DFT results

When TiO2 in its anatase form ((100) film, +3% epitaxial strain, Imma phase) is calculated with DD-PBE0 on r2SCAN+rVV10 geometries (remark: not checked against measurements), the calculated E_gap is 3.57 eV.
We ran GGA-PBEsol on monoclinic ZrO2 (P21/c) (ε_xx = ε_yy = -1% referred to the polar phase's (001) plane, this phase's own lowest-energy orientation) (remark: not checked against measurements) and found that its shortest pseudocubic lattice parameter is 5.000 Å, its intermediate pseudocubic lattice parameter is 5.204 Å and its longest pseudocubic lattice parameter is 5.326 Å.
We ran PBEsol ΔSCF on r2SCAN+rVV10 geometries on a Cl atom (bonded to 3 Cu of the surface) of reacted ClF (split into F (on Cu) and Cl (on Cu)) on adsorbate-free Cu(111) (1.14 nm⁻² coverage) (remark: its lab check passed, but had no case like this; other products may be lower) and found that its Fermi-referenced Cl 2p3/2 XPS binding energy calibrated to a single measured peak is 198.37 eV.
When one H2O molecule in Ta2O5 in the amorphous state is calculated with rev-vdW-DF2 on r2SCAN+rVV10 geometries (remark: not checked against measurements; a learned potential made the glass; for the intact gas, which may also react with the glass; in some cells a lower path may be missing, or the top is approximate, as no saddle converged, or the gas reacts beyond the saddle, or one of the path's saddles is unconfirmed, so the barrier may be too low), the permeation energy barrier ΔE_perm (top of the easiest pathway through the glass, with the free gas as zero), median value for 5 cells is 1.14 eV and the median of E_TS − E_min for diffusion over 5 cells (TS: highest point of the easiest path through the glass, min: lowest-energy site) is 2.12 eV.
We ran LDA on r2SCAN+rVV10 geometries on In-for-Hf substitution at the (010)-plane 180° ferroelectric domain wall in o-phase (Pca2_1) Hf0.5Zr0.5O2 (sign change of the tetragonal order parameter at a locally Pbca wall, polar sheets in register, layer-by-layer cation order along c, charge -1 defect at (x, y, z) = (0, 0, 0) of the nonpolar parent cell, one every 53 Å² of wall, O crosses the metal plane during wall migration) (remark: not checked against measurements) and found that its activation energy for motion of an equal area of pristine domain wall is 0.766 eV.
We ran LAK on r2SCAN geometries on an O vacancy holding one H (charge 0; as H on metal; the missing O was bonded to 2 In, 1 Ga and 1 Zn; nearest metals Zn at 1.9 Å, In at 1.9 Å, Zn at 2.7 Å, In at 2.7 Å and In at 3.5 Å) in amorphous In-Ga-Zn oxide (In:Ga:Zn = 4:1:1) (remark: not checked against measurements; a learned potential made the glass; it may ionize in a larger cell; this form is never the stable one in HSE06) and found that its standard deviation σ of the entire In, Ga and H hyperfine pattern in ESR is 153.9 mT, its rms EPR linewidth ΔB_rms (whole pattern, In, Ga and H hyperfine structure, top-contributing nucleus left out) is 11.9 mT and its participation ratio P of the spin distribution (~170-atom cell, whole cell = 1) is 0.056.
We ran optB88-vdW//rev-vdW-DF2 on the reaction Ru(acac)2(CO)2(g) + 3 O2(g) → Ru(s) + 12 CO(g) + 7 H2(g) (acac: acetylacetonate) (remark: this method missed its lab check, putting depositions too far uphill) and found that its electronic contribution to the reaction energy is 3.49 eV, its ΔG_rxn (200 °C, each gas at 1 bar) is -8.90 eV, its ΔG_rxn (300 °C, each gas at 1 bar) is -11.05 eV and its ΔG_rxn (400 °C, each gas at 1 bar) is -13.20 eV.
When an isolated pair of neutral Ar and Tl atoms (lowest electronic state found, relative to the separate atoms) is calculated with scalar-relativistic MP2 (remark: not checked against measurements; lacks spin-orbit coupling, which matters here), the interaction energy at a separation of 2.8 Å is 0.214 eV, the interaction energy at a separation of 3 Å is 0.063 eV and the interaction energy at a separation of 3.25 Å is -0.015 eV.
We ran HSE06 (relaxed in HSE06) on O at an interstitial site in amorphous In-Ga oxide (In:Ga = 2:1 at. ratio) (site hosting a peroxide anion at net defect charge 0, cation–O distances 1.98 Å (Ga) and 2.26 Å (In) for one atom, 2.22 and 2.24 Å (both In) for the other) (remark: a learned potential made the glass; not checked against measurements, and a related check on crystals missed; one site in one model) and found that its correlation energy U including structural relaxation is -0.86 eV.
When the gas-phase dissociative ionization e⁻ + GeBr2I → GeBr2 + I⁺ + 2 e⁻ is calculated with PBE0-D3(BJ)//ωB97X-D3(BJ) (remark: not checked against measurements), the thermochemical threshold at 0 K is 11.40 eV.
We ran r2SCAN ΔSCF on r2SCAN+rVV10 geometries on a surface Ga atom (bonded to 3 As, and to O of the adsorbate; 0.5 Å below the adsorbate-free surface's top heavy atom) beside intact adsorbed EtOH on clean GaAs(110) (0.74 nm⁻² coverage) (remark: its lab check passed, but had no case like this; its calibration, in a metal, may not carry over) and found that its Ga 2p3/2 core ionization energy (relative to the vacuum level of the surface with no adsorbate, calibrated using one experimental peak) is 1122.00 eV.
We ran r2SCAN+rVV10 with PBEsol's Born charges and ε∞ on Ba-site-substituted BaTiO3 in the perovskite structure (2 Ca per 8 f.u.) (one stress-free quasi-random supercell, space group: P4mm, pseudocubic axes: a ≤ b ≤ c, single domain, temperature: 0 K, strain: fixed) (remark: this method missed its lab check; the perovskite cell's tilts and polarity may come from its cation order; a very soft mode makes the permittivity uncertain along one axis; the cell is polar, so this may be a frozen ferroelectric's response) and found that its average static dielectric constant is 590, its static relative permittivity along the a axis is 870, its static relative permittivity along the b axis is 870 and its static relative permittivity along the c axis is 26.7.
We ran r²SCAN on an O atom (bonded to 2 In and 1 Zn; 2.85 Å from the defect) at interstitial H (charge +1; as a hydroxyl; nearest metals Ga at 2.6 Å, In at 2.8 Å, Ga at 2.9 Å, Zn at 3.0 Å and Zn at 3.4 Å) in low-density a-InGaZnO4 (ρ = 4.75 g/cm³) (remark: not checked against measurements; a learned potential made the glass; without the cell's charged background, about 0.2 eV higher per unit of positive charge; with the core hole its sign may differ) and found that its initial-state contribution to the O 1s binding energy shift from the average over O atoms in the defect-free film is -0.29 eV and its initial-state O 1s core-level shift (CLS) from the same atom's binding energy in the pristine structure is 0.13 eV.
We ran r2SCAN+rVV10 on rescaled r2SCAN geometries on Cl trapped at a vacancy of Si in NiSi in Pnma, orthorhombic (Cl neighboring 6 Ni, incl. Si vacancy formation, μ_Cl from HCl with H2 as product, μ_Si from pure Si) (remark: not checked against measurements) and found that its heat of solution without zero-point correction is 3.29 eV and its zero-point-corrected dissolution energy (zero-point term from r²SCAN) is 3.28 eV.
When an antiparallel bilayer of HfSe2 in AbC AcB stacking (under a vertical pressure of 8 GPa, sites lettered from the bottom, anions in capitals) is calculated with rev-vdW-DF2 with spin-orbit coupling (remark: not checked against measurements), the Γ-point valence band edge referenced to the upper vacuum level is -5.405 eV, the wavefunction weight on layer 1 from the bottom at the valence band edge E_v is 61 %, the wavefunction weight on layer 2 from the bottom at the valence band edge E_v is 39 %, the conduction band minimum at M relative to the top vacuum level is -5.152 eV, the contribution of layer 1 from the bottom to the conduction band minimum is 33 % and the contribution of layer 2 from the bottom to the conduction band minimum is 67 %.
When anatase TiO2 with 1 N for O and 1 F for O in 16 formula units (lowest arrangement found, stress-free, space group Pmm2) is calculated with DD-PBE0 on r2SCAN+rVV10 geometries (remark: not checked against measurements), the calculated E_gap is 3.09 eV.
When the gas-phase ligand exchange WH2Cp2 + AlH3 → WH3Cp + AlH2Cp is calculated with ωB97X-D3(BJ) (remark: a ground state's spin is unsure), the ΔS of reaction at 1 bar and 298 K is 89.1 J/(mol K) and the ΣZPE(products) − ΣZPE(reactants) is -8.5 kJ/mol.
We ran RPBE//rev-vdW-DF2 on the surface reaction Al(CH3CH(CH2)CH3)[MeC(NMe)2]* → Al(CH3CH(CH2)CH3)* + MeC(NMe)2* on IrAl(110) terminated by Al and Ir (Me-amd: N,N'-dimethylacetamidinate) and found that its activation energy from the adsorbed reactant is 0.69 eV.
We ran r²SCAN on TaLiO3 in R3c, rhombohedral (LiNbO3-type, (0001)[1-100] shear, other stress components relaxed) and found that its strain perpendicular to the slip plane at a shear strain of 1.4% is 0.0 %, its strain perpendicular to the slip plane at a shear strain of 3.5% is 0.1 %, its strain perpendicular to the slip plane at a shear strain of 7% is 0.4 %, its strain perpendicular to the slip plane at a shear strain of 10.5% is 0.8 %, its strain perpendicular to the slip plane at a shear strain of 12.2% is 1.2 % and its strain perpendicular to the slip plane at a shear strain of 14% is 1.6 %.
We ran r2SCAN+rVV10 on the reaction Si-C + HCl → Si-Cl + H-C of one molecule with one Si-C bond in amorphous organosilica (SiCOH) with a quarter of its siloxane linkages replaced by Si-CH2-Si (represented by Si32C16O48H32) (one bond selected for low E_TS, r = 1.87 Å, θ(Si–C–X) = 109°/110°/111°, nearest neighbors of attacked Si: 2 O and 2 C, of leaving C: 2 H and 2 Si) (remark: not checked against measurements; the glass is a bond-switching model) and found that its relative energy ΔE of the reactant complex (free gas + empty glass = 0) is -0.52 eV.
When an O atom (neighbours Zn at 1.82 Å (which has 4 O), Zn at 1.89 Å (4 O), Zn at 1.91 Å (4 O); 2.63 Å from the defect) at an O vacancy (charge +2; the missing O was bonded to 1 Ga and 2 Zn; nearest metals Zn at 1.9 Å, Ga at 2.4 Å, Zn at 2.5 Å, Ga at 2.8 Å and Zn at 3.6 Å) in a-InGaZnO (In:Ga:Zn = 1:3:6) (1 eV line broadening, absolute energy scale set by the measured peak of ZnO) is calculated with r2SCAN with a full core hole (remark: not checked against measurements; a learned potential made the glass), the σ_peak (O K-edge absorption, 1st of 4 peaks) is 0.73 Mb, the absolute height of the 2nd of 4 peaks in the oxygen K-edge absorption spectrum is 0.79 Mb, the O K-edge absorption cross section at the 3rd of 4 peaks is 0.52 Mb and the oxygen K-edge X-ray absorption cross section at peak 4 of 4 is 0.71 Mb.
We ran optB88-vdW//rev-vdW-DF2 on *AlH2I → *AlH2 + *I over Mo(110) (remark: the same calculation in rev-vdW-DF2 missed its lab check; a bond is so stretched that an adsorbate may be little more than its pieces) and found that its activation energy from the adsorbed reactant is 0.04 eV.
When Si3N4 in P63/m (β-Si3N4-type structure, in uniaxial strain normal to (10-10), lateral lattice held) is calculated with r²SCAN, the Si-N bond length (most elongated bond of this type) under a tensile strain of 15% is 1.948 Å, the Si-N bond length (most elongated bond of this type) under a tensile strain of 18% is 2.056 Å, the Si-N bond length (most elongated bond of this type) under a tensile strain of 19.5% is 2.153 Å, the Si-N bond length (most elongated bond of this type) under a tensile strain of 20.2% is 2.220 Å, the Si-N bond length (most elongated bond of this type) under a tensile strain of 21% is 2.808 Å and the Si-N bond length (most elongated bond of this type) under a tensile strain of 21.8% is 2.981 Å.
We ran r2SCAN+rVV10//rev-vdW-DF2 on CH3CH2I adsorbed on the Ir (111) facet (remark: the same calculation in rev-vdW-DF2 missed its lab check on binding energies) and found that its adsorption free energy in the harmonic approximation at 200 °C and 10 Pa is -0.19 eV, its adsorption free energy in the harmonic approximation at 300 °C and 10 Pa is 0.05 eV and its adsorption free energy in the harmonic approximation at 400 °C and 10 Pa is 0.29 eV.
When the gas-phase reaction Mo(NMe2)4 + NH3 → Mo(NH2)(NMe2)3 + HNMe2 is calculated with r2SCAN-D4//PBE0-D3(BJ) (remark: not checked against measurements), the molar enthalpy of reaction, Δ_rH_m, at 298 K is 23.6 kJ/mol.
We ran HSE06-D3(BJ)//r2SCAN+rVV10 on the reaction O-H* + Hf(MeCp)2Me(OMe) → O-Hf(MeCp)2(OMe)* + CH4 (Hf(MeCp)2Me(OMe) = methoxo(methyl)bis(methylcyclopentadienyl)hafnium) at a full inhibitor layer of acetic acid (bound by AcOH + OH* → C2H3O2* + H2O; 6.7 per nm²), less one molecule per cell, on amorphous HfO2 with 6.7 OH per 100 Å² of surface (1.19 nm² supercell) (remark: not checked against measurements; a surface atom is drawn up, over an unknown barrier; one patch of a glass that a learned potential made) and found that its reaction energy from the separated reactants to the adsorbed products is -1.45 eV and its net reaction energy with reactants and products at infinite separation is -1.26 eV.
When the reaction MoCl5 → MoCl4* + Cl* at a full inhibitor layer of trimethoxy(propyl)silane (bound by Si(nPr)(OMe)3 → SiC6H15O3* + ½ H2; 1.8 per nm²) on clean platinum (111) surface (A = 1.67 nm², P = 10 Pa) is calculated with transition-state theory on optB88-vdW//r2SCAN+rVV10 (remark: not checked against measurements; from a constrained structure, not a true saddle; its electronic state is in doubt; the adsorbed precursor is ionized, so this holds only at about one per cell; the inhibitors move aside, over an unknown barrier; the rate leaves out the wait in a deeper state, so may be far too fast; the top may be a constrained point on the way into the layer; with estimated vibrations), the Arrhenius activation energy at 400 °C, relative to the adsorbed state is 0.51 eV, the log10 of the surface reaction rate constant relative to the adsorbed state, k in s⁻¹, T = 400 °C is 8.4 and the base-10 logarithm of the per-site forward rate in s⁻¹ at 400 °C, assuming no reverse reaction is 4.0.
We ran LAK on r2SCAN geometries on an In atom (neighbours O at 2.01, 2.10, 2.18, 2.22 and 2.22 Å; nearest metal Zn at 2.99 Å; 5.12 Å from the defect) at an O vacancy (charge +1; the missing O was bonded to 3 In; nearest metals In at 2.3 Å, In at 2.4 Å, In at 2.8 Å, In at 3.0 Å and In at 3.2 Å) in In-Zn-O in the amorphous phase (In:Zn at. ratio 5:1) (remark: a learned potential made the glass; it may ionize in a larger cell; this form is never the stable one in HSE06) and found that its N_s↑ − N_s↓ in the atom's PAW sphere is 0.003 electrons, its p-orbital spin population in the atom's PAW sphere is 0.001 electrons and its d contribution to the atomic spin moment inside the PAW sphere is 0.000 electrons.
When bis(tert-butylimido)bis(dimethylamido)molybdenum adsorbed on a full inhibitor layer of (dimethylamino)trimethylsilane (bound by SiMe3(NMe2) + H* → SiC3H9* + C2H7N; 2.7 per nm²), less one molecule per cell, on amorphous Al2O3 with 7.2 OH per 100 Å² of surface (1.11 nm² supercell) is calculated with transition-state theory on HSE06-D3(BJ)//r2SCAN+rVV10 (remark: not checked against measurements; crowded by its periodic images; one patch of a glass that a learned potential made; the slab has a lower form; with estimated vibrations), the Arrhenius E_a for molecular desorption at 250 °C is 1.11 eV, the lg(k_des/s⁻¹), molecular desorption, T = 150 °C is 6.5, the lg(k_des/s⁻¹), molecular desorption, T = 250 °C is 9.0 and the lg(k_des/s⁻¹), molecular desorption, T = 350 °C is 10.7.
When substitutional Rh on the Zr site in amorphous Cu50Zr50 (avg. over sites) is calculated with r²SCAN (remark: not checked against measurements; a learned potential made the glass; only 1 site gave a value), the energy of substitution with Rh and Zr chemical potentials taken from the bulk elements is -0.55 eV.
When a C atom (bonded to 3 H and C) of intact adsorbed acetic acid on clean TiN(100) (0.86 nm⁻² coverage) is calculated with PBEsol ΔSCF on r2SCAN+rVV10 geometries (remark: its lab check passed, but had no case like this; the hole is probably overscreened in this small cell; a charge-transfer final state, so the main line may lie higher), the Fermi-referenced C 1s XPS binding energy calibrated to a single measured peak is 286.77 eV.
We ran transition-state theory with Eckart tunneling on r2SCAN-D4//ωB97X-D3(BJ) on the gas-phase ligand exchange HfCl4 + Zn(C2H5)2 → Hf(C2H5)Cl3 + Zn(C2H5)Cl (remark: not checked against measurements; part of the path wasn't followed, so the barrier may be higher; overstated, as the saddle lies below the reactants) and found that its decadic logarithm of the reaction rate constant in cm³ per molecule per second at 100 °C in the high-pressure limit is -13.2, its decadic logarithm of the reaction rate constant in cm³ per molecule per second at 200 °C in the high-pressure limit is -13.7, its decadic logarithm of the reaction rate constant in cm³ per molecule per second at 300 °C in the high-pressure limit is -14.0 and its decadic logarithm of the reaction rate constant in cm³ per molecule per second at 400 °C in the high-pressure limit is -14.2.